DFT results

Compound & Symmetry & Functional & Remark & Net moment [μB per atom] \\
\hline
orthorhombic Cu$_2$NaO$_{12}$Ta$_4$ & Immm & r²SCAN & the magnetic order is undecided & 0.05 \\
orthorhombic Co$_2$NbScSi$_2$ & Pmn2$_1$ & r²SCAN & the magnetic order is undecided & 0.25 \\
Cs2RbCuWTeS4 & P21/m & GGA-PBEsol & - & 0.00 \\
triclinic Lu$_4$Te$_5$ & P$\bar{1}$ & r²SCAN & - & 0.00 \\
monoclinic O$_8$V$_2$Zn$_3$ & P2$_1$/c & r2SCAN+U & - & 0.00 \\
Sr2Al9 & R-3c & r²SCAN & - & 0.00 \\
trigonal Ca$_5$Ni$_2$O$_9$ & P321 & r2SCAN+U+rVV10 & - & 0.00 \\
monoclinic AsBe$_2$Cs$_3$S$_2$ & C2/m & HSE06+D3 & - & 0.00 \\
Mg5O4Te & P-421m & r²SCAN & - & 0.00 \\
trigonal Se$_{12}$SnTh$_4$Y$_2$ & P$\bar{3}$1m & r2SCAN+rVV10 & - & 0.00 \\
hexagonal B$_8$In$_2$Ti$_5$ & P$\bar{6}$m2 & r²SCAN & - & 0.00 \\
tetragonal Re$_2$Si$_2$Ti & I4/mmm & r²SCAN & - & 0.00 \\
Ta5Si4 & P21/c & r²SCAN & - & 0.00 \\
orthorhombic CsGdI$_4$ & Pbcm & r²SCAN & the magnetic order is undecided & 0.00 \\
tetragonal Ge$_2$KNb$_2$OZr$_2$ & P4/nmm & r²SCAN & - & 0.00 \\
trigonal B$_4$CHg$_3$NTi$_5$ & P3m1 & GGA-PBEsol & - & 0.00 \\